We ran HSE06 on r2SCAN geometries on an O atom (bonded to 1 Ga and 2 Zn; 1.76 Å from the defect) at interstitial H (charge +1; as a hydroxyl; nearest metals Ga at 2.4 Å, Ga at 2.5 Å, Zn at 2.9 Å, Zn at 3.1 Å and Ga at 3.2 Å) in low-density a-InGaZnO4 (ρ = 5.24 g/cm³) (remark: such values missed their lab check; a learned potential made the glass) and found that its ¹⁷O NMR quadrupolar coupling parameter C_Q is 3.35 MHz.